Q: What does SCAN give for a two-dimensional crystal of GaAlSeS (remark: doubtful)?
A: The electron affinity (EA) is 3.8 eV.

Q: What does AM05 give for a (11-20)-oriented ordered CdS0.5Se0.5 surface (R3m) (4.2 Å thick)?
A: The electron affinity (EA) is 3.6 eV.

Task: estimate the LDA result for a two-dimensional crystal of PtSn2ZrSe8 (P2/m) (1 monolayer).
Answer: electron affinity (EA) 5.6 eV

Q: What does PBEsol give for a (100)-oriented tetragonal zirconia surface (5.4 Å thick)?
A: The electron affinity (EA) is 2.3 eV.
When ZrO2 (phase not stated) is measured, the electron affinity is 2.5 eV.